Calculated properties

With LDA, we obtain for ordered TiSi0.5Ge0.5 [No. 47] ((100) in-plane biaxial strain of -1.2%) a near-Fermi-level density of states (DOS, window half-width ≈ 0.2 eV) of 0.558 states/eV per atom, a strain-induced change in total energy of 2.801 meV/atom and an average in-plane stress (tensile positive) of -2.612 GPa. Calculations on Hg2In [No. 139] with WC yield a near-Fermi-level density of states (DOS, window half-width ≈ 0.2 eV) of 0.349 states/eV per atom and a mean magnitude of the group velocity on the Fermi surface of 13.08 10⁵ m/s. Calculations on RuCo [No. 156] with revPBE yield a near-Fermi-level density of states (DOS, window half-width ≈ 0.2 eV) of 1.073 states/eV per atom, a spin polarization P close to the Fermi level of -3.19 % and a maximum site-projected spin moment of 1.433 μB. With PBEsol, we obtain for FePd2Ni3 [No. 99] a near-Fermi-level density of states (DOS, window half-width ≈ 0.2 eV) of 1.351 states/eV per atom, a spin polarization P close to the Fermi level of -70.77 % and a maximum site-projected spin moment of 2.765 μB. With LDA, we obtain for a freestanding sheet of ReWSe4 a near-Fermi-level density of states (DOS, window half-width ≈ 0.2 eV) of 0.229 states/eV per atom. With PBE, we obtain for Hf2Ta [No. 164] a near-Fermi-level density of states (DOS, window half-width ≈ 0.2 eV) of 1.346 states/eV per atom. With PBE, we obtain for LaFe3Sn2 [No. 191] ((0001) in-plane biaxial strain of +1.6%) a near-Fermi-level density of states (DOS, window half-width ≈ 0.2 eV) of 0.997 states/eV per atom, a spin polarization P close to the Fermi level of -19.13 %, a maximum site-projected spin moment of 2.383 μB, a strain-induced change in total energy of 5.180 meV/atom and an average in-plane stress (tensile positive) of 2.675 GPa. With LAK, we obtain for Ag2PdSn [No. 6] (biaxially strained by -1.5% in the (100) plane, cell otherwise fixed) a near-Fermi-level density of states (DOS, window half-width ≈ 0.2 eV) of 0.328 states/eV per atom. With LDA, we obtain for Pt2AgCu5 [No. 65] (biaxially strained by +1.5% in the (010) plane, cell otherwise fixed) (remark: doubtful) a near-Fermi-level density of states (DOS, window half-width ≈ 0.2 eV) of 0.382 states/eV per atom. Calculations on PtSi [No. 216] (P = 12 GPa) with PBE yield a near-Fermi-level density of states (DOS, window half-width ≈ 0.2 eV) of 0.392 states/eV per atom, a mean magnitude of the group velocity on the Fermi surface of 9.706 10⁵ m/s and a ΔH relative to Pnma of 580.1 meV/atom. With PBEsol, we obtain for AuIn2 [No. 12] a near-Fermi-level density of states (DOS, window half-width ≈ 0.2 eV) of 0.410 states/eV per atom. Calculations on WNiAl2 [Fm-3m] with PBE yield a near-Fermi-level density of states (DOS, window half-width ≈ 0.2 eV) of 0.837 states/eV per atom and a mean magnitude of the group velocity on the Fermi surface of 3.628 10⁵ m/s. With PW91, we obtain for ordered Ta0.5Nb0.5HfGe2 [No. 47] a near-Fermi-level density of states (DOS, window half-width ≈ 0.2 eV) of 0.460 states/eV per atom. With MS2, we obtain for VReS4 [No. 187] a near-Fermi-level density of states (DOS, window half-width ≈ 0.2 eV) of 0.853 states/eV per atom. With r²SCAN+D4, we obtain for LiCaGa [No. 187] ((0001) in-plane biaxial strain of -1.6%) (remark: doubtful) a near-Fermi-level density of states (DOS, window half-width ≈ 0.2 eV) of 0.805 states/eV per atom. Calculations on Ti4NbN5 [No. 166] (+0.8% uniaxial strain parallel to [0001]) with WC yield a near-Fermi-level density of states (DOS, window half-width ≈ 0.2 eV) of 0.422 states/eV per atom. With r²SCAN+D4, we obtain for TlAg3O2 [No. 166] (P = 7.5 GPa) a near-Fermi-level density of states (DOS, window half-width ≈ 0.2 eV) of 0.041 states/eV per atom. With PBEsol, we obtain for TiWN2 [R-3m] (at 4.5 GPa) a near-Fermi-level density of states (DOS, window half-width ≈ 0.2 eV) of 0.529 states/eV per atom. With PBE, we obtain for La2TiFeO6 [No. 148] (biaxially strained by +2% in the (0001) plane, cell otherwise fixed) a near-Fermi-level density of states (DOS, window half-width ≈ 0.2 eV) of 0.280 states/eV per atom, a spin polarization P close to the Fermi level of -100 % and a maximum site-projected spin moment of 3.398 μB. With r²SCAN, we obtain for CuSn3O4 [No. 99] (P = 3 GPa) a near-Fermi-level density of states (DOS, window half-width ≈ 0.2 eV) of 0.197 states/eV per atom. With PBEsol, we obtain for Ag3Sb [No. 25] ((001) in-plane biaxial strain of +1%) a near-Fermi-level density of states (DOS, window half-width ≈ 0.2 eV) of 0.282 states/eV per atom, a mean magnitude of the group velocity on the Fermi surface of 9.595 10⁵ m/s, a strain-induced change in total energy of 1.113 meV/atom and an average in-plane stress (tensile positive) of 0.960 GPa. With PBEsol, we obtain for Cr3Ge [No. 223] (-3% strain along [110], no Poisson relaxation) a near-Fermi-level density of states (DOS, window half-width ≈ 0.2 eV) of 0.717 states/eV per atom, a strain-induced change in total energy of 15.46 meV/atom and an axial stress under uniaxial loading (tensile positive) of -14.78 GPa. With LDA, we obtain for L10 NiFe [P4/mmm] a near-Fermi-level density of states (DOS, window half-width ≈ 0.2 eV) of 0.791 states/eV per atom, a mean magnitude of the group velocity on the Fermi surface of 3.633 10⁵ m/s, a spin polarization P close to the Fermi level of -4.29 % and a maximum site-projected spin moment of 2.288 μB. As measured, Fe0.5Ni0.5 (alloy, Fm-3m) has an ordered moment of 2.6 μB (for Fe, neutron diffraction and magnetometry). Calculations on LaAg [No. 221] with PBEsol yield a near-Fermi-level density of states (DOS, window half-width ≈ 0.2 eV) of 1.065 states/eV per atom and a mean magnitude of the group velocity on the Fermi surface of 4.659 10⁵ m/s.